Calculated properties

[hybrid DFT (HSE06)] MnFe3 (Pmma): electronic DOS in a window of about ±0.4 eV centered on the Fermi energy = 0.417 states/eV per atom, DOS spin polarization near E_F = -52.11 %, maximum spin magnetic moment on a single atom = 3.578 μB
[r2SCAN+D3(BJ)+SOC] hexagonal TaW3Se6Te2 (No. 187) (remark: doubtful: the average over energy may be far from the value at the Fermi level itself, and can even change the other way): electronic DOS in a window of about ±0.4 eV centered on the Fermi energy = 0.236 states/eV per atom
[HSE12s] tetragonal Nb5Ge3 (No. 140), +1% biaxial strain in the (100) plane: electronic DOS in a window of about ±0.4 eV centered on the Fermi energy = 0.363 states/eV per atom
[hybrid DFT (HSE06)] tetragonal Ti4CoCu8Al3 (No. 123), +1.6% biaxial strain in the (001) plane, other dimensions held (remark: doubtful: the cells may be in different spin or electronic states, so their differences needn't come from the stated change): electronic DOS in a window of about ±0.4 eV centered on the Fermi energy = 0.399 states/eV per atom, DOS spin polarization near E_F = 8.36 %, maximum spin magnetic moment on a single atom = 2.270 μB